Crystal; Symmetry; Functional; Result
Ba6AgIn5; #65; DFT-r2SCAN; average imaginary part of the interband relative permittivity (800–2500 nm) 28
Nd3InC; Pm-3m; DFT-r2SCAN; "nearest-neighbour bond length d(Nd–C) 2.57 Å; nearest-neighbour bond length d(Nd–In) 3.63 Å"